With HSE06 on r²SCAN geometries, we obtain for an O atom (bonded to 4 Zn; 2.64 Å from the defect) at an O vacancy with one H 2.5 Å away (charge -1; as H on metal; the missing O was bonded to 1 In and 3 Zn; the metals nearest to the vacant site are In at 1.6 Å, Zn at 1.8 Å, Zn at 1.8 Å, Zn at 2.1 Å and In at 3.4 Å) in amorphous In-Zn-O with In:Zn = 1:2 (remark: such values missed their lab check; a learned potential made the glass; it may ionize in a larger cell; metals trap two of the electrons, and in HSE06 such forms are almost never as stable as charge +1) a quadrupole coupling C_Q of ¹⁷O of -1.95 MHz.
With LAK on r²SCAN geometries, we obtain for an O atom (bonded to 1 Ga and 2 Zn; 3.35 Å from the defect) at interstitial H (charge +1; as a hydroxyl; nearest metals Ga at 2.3 Å, Ga at 2.5 Å, Zn at 2.6 Å, Ga at 2.6 Å and Zn at 3.1 Å) in amorphous Ga-Zn oxide (Ga:Zn = 5:1) (remark: such values missed their lab check; a learned potential made the glass) a quadrupole coupling C_Q of ¹⁷O of 3.15 MHz.
With r²SCAN with semicore states, we obtain for an O atom (bonded to 3 Ga at 1.85 to 1.91 Å) in amorphous Ga2O3 (melt-quench model no. 5, without defects) (remark: such values missed their lab check; a learned potential made the glass) a quadrupole coupling C_Q of ¹⁷O of 5.16 MHz.
Calculations on an O atom (bonded to 2 Ga and 1 Zn at 1.87 to 1.95 Å) in amorphous Ga-Zn oxide (Ga:Zn = 1:1) (defect-free, quenched sample 8) with LAK on r²SCAN geometries (remark: such values missed their lab check; a learned potential made the glass) yield a quadrupole coupling C_Q of ¹⁷O of 5.30 MHz.